Simulation summary

Formula & Space group & System & Theory & Result & measured \\
\hline
orthorhombic LaTe3 & Cmcm & - & rev-vdW-DF2 & crystal density 6.74 g/cm3; energy above the lowest-energy combination of other phases -10 meV per atom; N(EF) 0.24 per eV per atom & density = 6.88 g/cm³ (orthorhombic (pseudotetragonal)) \\
SrPbO3 & Pnma & - & r2SCAN+rVV10 & crystal density 7.26 g/cm3; energy above the lowest-energy combination of other phases 95 meV per atom; cohesive energy Ec 4.62 eV/atom & density = 7.828 g/cm³ (perovskite, from unit-cell volume) \\
rhombohedral Cu17Y2 & R-3m & - & r2SCAN meta-GGA & crystal density 8.20 g/cm3; energy above the lowest-energy combination of other phases 8 meV per atom; cohesive energy Ec 4.03 eV/atom; N(EF) 0.44 per eV per atom & - \\
tetragonal HfNTaV & P4/nmm & - & r2SCAN meta-GGA & crystal density 12.64 g/cm3; energy above the lowest-energy combination of other phases 124 meV per atom; cohesive energy Ec 6.85 eV/atom; N(EF) 0.68 per eV per atom & - \\
orthorhombic AgNa3O2 & Ibam & - & r2SCAN meta-GGA & crystal density 4.00 g/cm3; energy above the lowest-energy combination of other phases -32 meV per atom; cohesive energy Ec 3.13 eV/atom & - \\
Sc3Ge6N11 & P4bm & - & r2SCAN+rVV10 & crystal density 4.78 g/cm3; energy above the lowest-energy combination of other phases 251 meV per atom; cohesive energy Ec 5.07 eV/atom & - \\
hexagonal Ga3LaNi2 & P6/mmm & - & r2SCAN meta-GGA & crystal density 7.83 g/cm3; energy above the lowest-energy combination of other phases 44 meV per atom; cohesive energy Ec 4.19 eV/atom; N(EF) 0.54 per eV per atom & - \\
kesterite-type Cu2Se4SnZn & - & - & r2SCAN meta-GGA & crystal density 5.63 g/cm3; energy above the lowest-energy combination of other phases 6 meV per atom; cohesive energy Ec 3.30 eV/atom & density = 5.67 g/cm³ \\
orthorhombic AsBeCa2P & Cmc21 & - & r2SCAN+rVV10 & crystal density 2.98 g/cm3; energy above the lowest-energy combination of other phases 43 meV per atom; cohesive energy Ec 4.09 eV/atom & - \\
Sc5Rh4Ag & P4/mmm & - & r2SCAN meta-GGA & crystal density 7.17 g/cm3; energy above the lowest-energy combination of other phases 0 meV per atom; cohesive energy Ec 5.39 eV/atom; N(EF) 0.38 per eV per atom & - \\
monoclinic BeO3Zn2 & Cc & - & r2SCAN+rVV10 & crystal density 5.33 g/cm3; energy above the lowest-energy combination of other phases 44 meV per atom; cohesive energy Ec 4.71 eV/atom & - \\
Be15SnSe8S8 & Cm & no spin & r2SCANh & crystal density 3.58 g/cm3 & - \\
tetragonal EuInN & P4/nmm & - & r2SCAN meta-GGA & crystal density 8.09 g/cm3; energy above the lowest-energy combination of other phases -48 meV per atom; cohesive energy Ec 3.91 eV/atom; N(EF) 0.78 per eV per atom & - \\
HfMn & Fd-3m & - & r2SCAN meta-GGA & crystal density 11.06 g/cm3; energy above the lowest-energy combination of other phases 12 meV per atom; cohesive energy Ec 4.96 eV/atom; N(EF) 0.71 per eV per atom & - \\
tetragonal GeHfLi & P4/nmm & - & r2SCAN meta-GGA & crystal density 8.37 g/cm3; energy above the lowest-energy combination of other phases 9 meV per atom; cohesive energy Ec 4.52 eV/atom; N(EF) 0.40 per eV per atom & - \\
orthorhombic LaScO3 & Pnma & - & r2SCAN+rVV10 & crystal density 5.83 g/cm3; energy above the lowest-energy combination of other phases -72 meV per atom; cohesive energy Ec 7.30 eV/atom & density = 5.786 g/cm³ (perovskite, from unit-cell volume) \\